a BaZnTiSe4(100) slab (P4/nbm, no. 125) (12.2 Å slab) was studied in HSEsol+SOC, where its electron affinity equals 3.80 eV.
A Na-for-Sr substitution (14-fold site) in Sr5Bi2O2 (P4/mmm, no. 123) (1 out of 20) was studied in r2SCAN+rVV10, where its substitution energy equals 2.23 eV.
A neutral Sr vacancy in Sr2BiF2 (I4/mmm, no. 139) (25-atom supercell) was studied in OFR2, where its density of states within about 0.4 eV of the Fermi level equals 0.193 states/eV per atom.
Within r2SCAN+rVV10, ZrPt3Al2 (P6_3/mmc, no. 194) is found to have a density of states within about 0.4 eV of the Fermi level of 0.363 states/eV per atom.
ScNiSn (Pnma, no. 62) was studied in HSE06, where its calculated band gap equals 0.00 eV.
Within HSE06, a MoRu3Al2(110) slab (P4/mmm, no. 123) (6.3 Å slab) (remark: doubtful: it includes the strain energy of another functional's geometry) is found to have a surface energy of 2.68 J/m2.
an orthorhombic europium(III) fluoride(100) slab (9.9 Å slab) was studied in PBEsol, where its net magnetic moment equals 1.50 μB/atom.
Measurements on undoped BN (phase not stated) find a band gap of 6.4 eV (300 K, indirect). Within GFN1-xTB (tight binding), Cl substituting for N in w-BN (P63mc) (6.25% Cl) (remark: doubtful: the cells may differ in a second way, such as a distortion that only some of them made, so their differences needn't come from the stated change) is found to have a calculated widest gap near the Fermi level of 3.811 eV and a calculated gap between filled and empty levels of 3.811 eV.
A Zn-for-Pd substitution (site 2 of 2) in α-NbPd3 (1 out of 27) was studied in r2SCAN-L (remark: doubtful: it includes the strain energy of another functional's geometry), where its substitution energy equals 0.33 eV.
Within SOGGA, CaAu2SiSe4 (I222, no. 23) is found to have a formation energy of -0.58 eV/atom.
A Si-for-Sn substitution (next to 1 Bi and 5 Sb) in Sn5BiSb4 (Fmmm, no. 69) (1 out of 15) was studied in PBEsol, where its density of states within about 0.4 eV of the Fermi level equals 0.502 states/eV per atom.
Within r2SCAN, a neutral Hf interstitial in SrHfO3 (R-3) (30-atom cell) is found to have a largest shift of a host atom of 0.621 Å.
Within MACE-MPA-0 (machine-learned potential), a neutral Sn vacancy (5-fold site) in stannous chloride (C2/m, no. 12) (Cl-rich environment, 27 atoms per supercell) (remark: doubtful: it includes the strain energy of another functional's geometry) is found to have a formation energy of -2.12 eV.
Hf12ZrAl3 (P4/mmm, no. 123) was studied in PBEsol, where its density of states within about 0.4 eV of the Fermi level equals 0.980 states/eV per atom.
Within GFN1-xTB (tight binding), Nb6CS7 (P1, no. 1) (dopants on nearby sites) (remark: doubtful: it includes the strain energy of another functional's geometry) is found to have an interaction energy of the pair (negative for attraction) of 0.158 eV.
An O-for-N substitution (next to 4 Hf and 2 Zr) in ordered Hf0.2Zr0.6Ti0.2N (I4mm, no. 107) (1 out of 25) was studied in r2SCAN, where its lattice constant a equals 3.196 Å, its lattice constant c equals 22.60 Å, its mean distance from the doped site to its 6 nearest neighbours equals 2.357 Å and its change in volume per atom equals 0.105 %.
Within PBEsol, B substituting for Zn in zinc-blende ZnSe (F-43m) (1 in 16) is found to have a substitution energy of 3.44 eV.
Hf2Se3 (R-3) was studied in PET-MAD-S 1.6 (machine-learned potential), where its formation energy equals -1.45 eV/atom.
Within PBEsol, HfPdGe (Cmc2_1, no. 36) is found to have a volume of 17.0 Å³/atom.
A Mn-for-Fe substitution (4-fold site) in UFe2P2 (P4/nmm, no. 129) (Mn doping level: 12.5%) was studied in PBEsol, where its lattice constant a equals 3.878 Å, its lattice constant c equals 8.758 Å, its mean distance from the doped site to its 4 nearest neighbours equals 2.261 Å and its change in volume per atom equals 0.210 %.
a MgRu2Sn2(100) slab (P4/mbm, no. 127) (11.2 Å slab) was studied in HSE06 (remark: doubtful: it includes the strain energy of another functional's geometry), where its surface energy equals 1.86 J/m2.
Within HSE06, a Li-for-Ga substitution (8-fold site) in CaRhGa3 (I4mm, no. 107) (1 out of 15) is found to have a density of states within about 0.4 eV of the Fermi level of 0.413 states/eV per atom.
RhPd3As8 (R-3, no. 148) was studied in HSE06, where its calculated band gap equals 0.00 eV.
Within rMS-RPBEl, Sc3Rh2In3 (P-62m, no. 189) (remark: doubtful: it includes the strain energy of another functional's geometry) is found to have a formation energy of -0.70 eV/atom.
Within HSE06, the (100) surface of SiSn (Pmna) (6.3 Å film, hydrogen-capped) is found to have an electron affinity of 3.39 eV.
Within r2SCAN, a (10-11) film of SrO (about 15 Å thick, with S for the outermost O) is found to have a calculated band gap of 1.52 eV.
Within PBEsol, a CuNbO3(010) slab (P-1, no. 2) (13.5 Å slab) is found to have an electron affinity of 4.30 eV.
A (110) film of Ta3Ag2 (about 7 Å thick) was studied in HSE06, where its work function equals 4.58 eV.
A Zn-for-Cr substitution (site 2 of 2) in RhCr3S6 (R-3, no. 148) (1 out of 9) was studied in r2SCAN, where its density of states within about 0.4 eV of the Fermi level equals 0.376 states/eV per atom, its spin polarisation near the Fermi level equals 10.42 %, its net spin moment of the cell equals 6.465 μB and its largest spin moment on one atom equals 2.853 μB.
Within HSE06, a Sc3Ru2Ni(110) slab (P4/mmm, no. 123) (6.7 Å slab) is found to have a density of states within about 0.2 eV of the Fermi level of 0.506 states/eV per atom.
Within PBEsol, neutral antisite Ga on the Ag sublattice in Au5AgGa (P4/mmm, no. 123) (28-site supercell, all Δμ = 0 relative to the elemental phases) is found to have a formation energy of -0.10 eV.
The (110) surface of MgScZnIn (F-43m) (21.6 Å film) was studied in LDA, where its work function equals 3.92 eV.